First-principles data

crystal & symmetry & system & theory & remark & gallium-69 contact hyperfine constant [MHz] & ⁶⁹Ga anisotropic hyperfine parameter b (A∥ = a + 2b) [MHz] \\
\hline
beta-Ga$_2$O$_3$ & C2/m & point defect $\mathrm{C_{O}}$, charge +1, spin 1/2, on the O site with 3 Ga at a mean 1.87 Å, about Cs symmetry, nucleus: Ga with 3 O at 1.83 to 1.91 Å and 1 C at 1.97 Å, 1.97 Å from the atom with the most spin, mean of 2 alike & HSE06 & this charge is never the stable one; the isotropic part lacks core polarization & -9.79 & 10.6 \\
GaN & - & point defect $\mathrm{O_{i}}$, charge -1, spin 1/2, about Cs symmetry, nucleus: Ga with 5 N at 1.97 to 2.27 Å, 2.27 Å from the atom with the most spin & PBEsol on HSE06 geometries & this charge is never the stable one; the isotropic part lacks core polarization & -53.5 & 6.51 \\
ZnGaInO$_4$ & P2/m & $\mathrm{Al_{Zn}}$–$\mathrm{V_{Zn}}$, Ga and Zn ordered in rows, charge 0, spin 1/2, about C1 symmetry, nucleus: Ga with 5 O at 1.87 to 2.17 Å, 1.9 Å from the atom with the most spin & HSE06 & this charge is never the stable one; the isotropic part lacks core polarization & -99.1 & -1.25 \\
GaAs & - & point defect $\mathrm{V_{As}}$, charge +2, spin 1/2, about C3v symmetry, nucleus: Ga with 3 As at 2.40 Å, 4.5 Å from the atom with the most spin & HSE06 & this charge is never the stable one; the isotropic part lacks core polarization & 19.3 & 15.0 \\